{"formula": "Mg2HfNi", "sg": "Cmcm", "xc": "r2SCAN meta-GGA", "density [g/cm³]": 6.19, "energy above competing phases [meV/atom]": 27, "cohesive energy [eV/atom]": 3.83, "states at Fermi level [per eV per atom]": 0.45}
{"formula": "Sr3SiO5", "sg": "Pa-3", "xc": "GGA-PBEsol", "density [g/cm³]": 4.71, "energy above competing phases [meV/atom]": 35}
{"formula": "HfTi2", "sg": "P6/mmm", "xc": "r2SCAN meta-GGA", "density [g/cm³]": 7.94, "cohesive energy [eV/atom]": 5.28, "states at Fermi level [per eV per atom]": 0.568}
{"formula": "Ba5Sc2Sn2O11F2", "sg": "I4/mmm", "xc": "r2SCAN meta-GGA", "density [g/cm³]": 6.14, "energy above competing phases [meV/atom]": -6, "cohesive energy [eV/atom]": 5.75}
{"formula": "CsPaAs2", "sg": "P-3m1", "xc": "r2SCAN meta-GGA", "density [g/cm³]": 6.30, "energy above competing phases [meV/atom]": 46, "cohesive energy [eV/atom]": 4.16}
{"formula": "Ag14Co17Mn4O42", "sg": "P3", "xc": "r2SCAN+U+rVV10", "density [g/cm³]": 6.87, "energy above competing phases [meV/atom]": 78}
{"formula": "Pt4Ga3Ge4", "sg": "P63/mmc", "xc": "r2SCAN meta-GGA", "density [g/cm³]": 10.95, "cohesive energy [eV/atom]": 4.70, "states at Fermi level [per eV per atom]": 0.318}
{"formula": "BaCo2Al9", "sg": "P6/mmm", "xc": "r2SCAN meta-GGA", "density [g/cm³]": 3.89, "energy above competing phases [meV/atom]": -61, "cohesive energy [eV/atom]": 4.07, "states at Fermi level [per eV per atom]": 0.13}
{"formula": "Hf2CuAl3", "sg": "P63/mmc", "xc": "r2SCAN meta-GGA", "density [g/cm³]": 8.46, "energy above competing phases [meV/atom]": 5, "cohesive energy [eV/atom]": 5.06, "states at Fermi level [per eV per atom]": 0.53}
{"formula": "Ta3Te2", "sg": "I4/mmm", "xc": "r2SCAN+rVV10", "density [g/cm³]": 11.86, "cohesive energy [eV/atom]": 6.29, "states at Fermi level [per eV per atom]": 0.454}
{"formula": "Cu2Mn4TeSe6S", "sg": "R-3m", "xc": "r2SCAN meta-GGA", "density [g/cm³]": 5.63, "energy above competing phases [meV/atom]": 41, "cohesive energy [eV/atom]": 3.55, "states at Fermi level [per eV per atom]": 0.42}
{"formula": "FeNi2Te", "sg": "I4/mmm", "xc": "r2SCAN meta-GGA", "density [g/cm³]": 7.43, "energy above competing phases [meV/atom]": 29, "cohesive energy [eV/atom]": 4.19, "states at Fermi level [per eV per atom]": 0.40}
{"formula": "Ta2MoC3", "sg": "P63/mmc", "xc": "r2SCAN meta-GGA", "density [g/cm³]": 12.64, "energy above competing phases [meV/atom]": 68, "cohesive energy [eV/atom]": 7.84, "states at Fermi level [per eV per atom]": 0.27}
{"formula": "Fe2NiSi3", "sg": "Cmmm", "xc": "r2SCAN meta-GGA", "density [g/cm³]": 6.67, "energy above competing phases [meV/atom]": 112, "cohesive energy [eV/atom]": 4.91, "states at Fermi level [per eV per atom]": 0.29}
{"formula": "Sr2Hf3Te2", "sg": "I4/mmm", "xc": "r2SCAN meta-GGA", "density [g/cm³]": 7.72, "energy above competing phases [meV/atom]": 246, "cohesive energy [eV/atom]": 4.81, "states at Fermi level [per eV per atom]": 0.64}
{"formula": "CsTaMoSe2S2", "sg": "Pmm2", "xc": "r2SCAN+rVV10", "density [g/cm³]": 6.00, "energy above competing phases [meV/atom]": -2, "cohesive energy [eV/atom]": 4.99}
{"formula": "MgAs2O5", "sg": "P-1", "xc": "r2SCAN meta-GGA", "density [g/cm³]": 3.31, "energy above competing phases [meV/atom]": 24, "cohesive energy [eV/atom]": 4.49}
{"formula": "K3Ba70(BO3)24P23", "sg": "C2/m", "xc": "r2SCAN meta-GGA", "density [g/cm³]": 4.54, "energy above competing phases [meV/atom]": 18, "cohesive energy [eV/atom]": 5.47}
{"formula": "Ca3Pb4Se7", "sg": "R-3m", "xc": "r2SCAN+rVV10", "density [g/cm³]": 6.40, "energy above competing phases [meV/atom]": 23, "cohesive energy [eV/atom]": 4.06}
{"formula": "MnFe3As8", "sg": "P2/m", "xc": "r2SCAN meta-GGA", "density [g/cm³]": 7.14, "energy above competing phases [meV/atom]": 7, "cohesive energy [eV/atom]": 3.52, "states at Fermi level [per eV per atom]": 0.20}
{"formula": "Zr3GeN", "sg": "Cmcm", "xc": "r2SCAN meta-GGA", "density [g/cm³]": 7.09, "energy above competing phases [meV/atom]": -38, "cohesive energy [eV/atom]": 6.45, "states at Fermi level [per eV per atom]": 0.44}
{"formula": "K2TiTe3", "sg": "C2/m", "xc": "r2SCAN+rVV10", "density [g/cm³]": 4.23, "energy above competing phases [meV/atom]": 52, "cohesive energy [eV/atom]": 3.40}
{"formula": "ilmenite MgTiO3", "xc": "r2SCAN+U", "density [g/cm³]": 3.89, "energy above competing phases [meV/atom]": -18, "observed": "density 3.896 g/cm³ (geikielite, rhombohedral, X-ray)"}
{"formula": "Ti3Cu2Ga", "sg": "Fd-3m", "xc": "r2SCAN meta-GGA", "density [g/cm³]": 6.32, "energy above competing phases [meV/atom]": 71, "cohesive energy [eV/atom]": 4.34, "states at Fermi level [per eV per atom]": 0.81}